1. Cs2MgGeTe4 (C2): r2SCAN+rVV10 net magnetization 0.00 Bohr magnetons per atom
2. BePdO₃ (beryllium palladium oxide) (R3̄c, #167): r2SCAN meta-GGA net magnetization 0.00 Bohr magnetons per atom
3. AcScO3 (R-3c): r2SCANh net magnetization 0.00 Bohr magnetons per atom
4. Y₂Sc₂Te₃Se₂S₂ (P1̄, #2): r2SCAN meta-GGA net magnetization 0.00 Bohr magnetons per atom